formula  space group  system  method  result  experimental value
Pb₂HfZrO₆  Pmm2  -  SevenNet-0 (machine-learned potential)  lowest optical phonon frequency at Γ (imaginary shown as negative) -51.71 cm^-1  -
SnO2  I41/amd  on the lattice of TiO2  r2SCAN meta-GGA  lowest optical phonon frequency at Γ (imaginary shown as negative) 127.7 cm^-1; relative permittivity ε_r (electronic contribution, averaged over directions) 3.384; zero-frequency electronic refractive index (directional average) 1.839; optical birefringence (extraordinary minus ordinary) 0.030  unstrained SnO2 (cassiterite (rutile), P42/mnm): size of the birefringence = 0.097 (at 589 nm); unstrained SnO2 (rutile, P42/mnm): electronic permittivity = 4 (directional average); unstrained SnO2 (tetragonal, P42/mnm): refractive index = 1.997 (293 K)
Ga₃NPAs  P3m1  -  PET-MAD-S 1.6 (machine-learned potential)  lowest optical phonon frequency at Γ (imaginary shown as negative) 66.88 cm^-1  -
CoCuAl  P3m1  -  DFT (PBEsol)  lowest optical phonon frequency at Γ (imaginary shown as negative) 113.3 cm^-1  -